First-principles data

With r²SCAN+rVV10, we obtain for C20H20Br4I2N4 in P-1 a bulk modulus K of 14 GPa.
With r2SCAN meta-GGA, we obtain for La8CoSn2 in C2/m a volume per atom of 31.0 Å^3/atom.
Calculations on Mg15Sb in P-6m2 with r2SCAN meta-GGA yield a (ρλ)_max (worst transport axis) of 18.9 ×10⁻¹⁶ Ω m².
With r2SCAN meta-GGA, we obtain for Sr3Pd4Sn2 in C2/m an enthalpy of formation of -0.75 eV atom⁻¹.
Calculations on La4PdAg in P4/mcc with r2SCAN meta-GGA yield an enthalpy of formation of -0.35 eV atom⁻¹.
Calculations on ScCo3GeC in P6/mmm with r2SCAN meta-GGA yield a nearest-neighbour Co–C distance of 1.92 angstrom, a nearest-neighbour Co–Ge distance of 2.40 angstrom, a nearest-neighbour Sc–Co distance of 2.80 angstrom and a nearest-neighbour Sc–Ge distance of 2.88 angstrom.
Calculations on SrCuSeF in P4/nmm with r2SCAN meta-GGA yield a mean atoms-in-molecules (AIM) basin volume for Sr of 17.0 Å³, a mean atoms-in-molecules (AIM) basin volume for Cu of 13.8 Å³, a mean atoms-in-molecules (AIM) basin volume for Se of 27.9 Å³ and a mean atoms-in-molecules (AIM) basin volume for F of 13.9 Å³.
With r²SCAN+rVV10, we obtain for CsUO3Br in P21/m an average partial charge on cesium by Bader partitioning of 0.89 e, an average partial charge on uranium by Bader partitioning of 2.95 e, an average partial charge on oxygen by Bader partitioning of -1.05 e and an average partial charge on bromine by Bader partitioning of -0.68 e.
Calculations on Rb2AuH3 in C2/c with r2SCAN meta-GGA yield a volume per atom of 22.9 Å^3/atom.
With r²SCAN+rVV10, we obtain for C8H14B2F8N2 in P21/c a mean atoms-in-molecules (AIM) basin volume for C of 8.7 Å³, a mean atoms-in-molecules (AIM) basin volume for H of 5.8 Å³, a mean atoms-in-molecules (AIM) basin volume for B of 1.0 Å³, a mean atoms-in-molecules (AIM) basin volume for N of 9.9 Å³ and a mean atoms-in-molecules (AIM) basin volume for F of 15.7 Å³.
Calculations on SrMn3Al9 in C2/m with r2SCAN meta-GGA yield an electronic DOS at the Fermi energy of 0.38 per eV per atom.
Calculations on Tl3Ac3US8 in R-3m with r²SCAN+rVV10 yield a N_V (300 K) of 4.9e+19 cm^-3, a valence-band separation E_v1 − E_v2 within the VBM spin channel of 0.25 eV and a depth of the opposite-spin valence-band top below the VBM of 0.89 eV.